Calculated properties

At the DFT-r2SCAN level, indium monoarsenide (InAs) [#216] (under [111] uniaxial compressive stress) shows a σ_true (compression positive) at compressive strain ε = 0.8% of 0.74 GPa, a σ_true (compression positive) at compressive strain ε = 2% of 1.92 GPa, a σ_true (compression positive) at compressive strain ε = 4% of 3.79 GPa, a σ_true (compression positive) at compressive strain ε = 6% of 5.57 GPa, a σ_true (compression positive) at compressive strain ε = 8% of 7.33 GPa and a σ_true (compression positive) at compressive strain ε = 10% of 8.93 GPa.
According to RPBE, AlAs [F-43m] (in compression along [110], other stresses relaxed) has a σ_true (compression positive) at compressive strain ε = 0.8% of 0.84 GPa, a σ_true (compression positive) at compressive strain ε = 2% of 2.14 GPa, a σ_true (compression positive) at compressive strain ε = 4% of 4.51 GPa, a σ_true (compression positive) at compressive strain ε = 6% of 7.08 GPa, a σ_true (compression positive) at compressive strain ε = 8% of 9.81 GPa and a σ_true (compression positive) at compressive strain ε = 10% of 12.9 GPa.
At the DFT-r2SCAN level, titanium monoaluminide (TiAl) [#123] (L1_0 structure, uniaxial compression along [001], other stresses relaxed) shows a σ_true (compression positive) at compressive strain ε = 0.8% of 1.03 GPa, a σ_true (compression positive) at compressive strain ε = 2% of 2.50 GPa, a σ_true (compression positive) at compressive strain ε = 4% of 4.43 GPa, a σ_true (compression positive) at compressive strain ε = 6% of 6.00 GPa, a σ_true (compression positive) at compressive strain ε = 8% of 7.57 GPa and a σ_true (compression positive) at compressive strain ε = 10% of 8.93 GPa.
At the DFT-PBEsol level, cadmium(II) telluride (CdTe) [#216] (under [111] uniaxial compressive stress) (remark: past the first instability in r2SCAN) shows a σ_true (compression positive) at compressive strain ε = 24.5% of 8.12 GPa, a σ_true (compression positive) at compressive strain ε = 25% of 8.15 GPa, a σ_true (compression positive) at compressive strain ε = 26% of 8.13 GPa and a σ_true (compression positive) at compressive strain ε = 28% of 7.94 GPa.
At the DFT-PBEsol level, SiC [F-43m] (in compression along [110], other stresses relaxed) (remark: past the first instability in r2SCAN) shows a σ_true (compression positive) at compressive strain ε = 14% of 89.3 GPa, a σ_true (compression positive) at compressive strain ε = 16% of 104.0 GPa, a σ_true (compression positive) at compressive strain ε = 18% of 115.2 GPa, a σ_true (compression positive) at compressive strain ε = 20% of 118.7 GPa and a σ_true (compression positive) at compressive strain ε = 22% of 115.1 GPa.
At the DFT-r2SCAN level, gallium(III) antimonide (GaSb) [#216] (under [110] uniaxial compressive stress) shows a σ_true (compression positive) at compressive strain ε = 12% of 13.7 GPa, a σ_true (compression positive) at compressive strain ε = 14% of 15.8 GPa, a σ_true (compression positive) at compressive strain ε = 14.6% of 16.0 GPa and a σ_true (compression positive) at compressive strain ε = 16% of 15.3 GPa.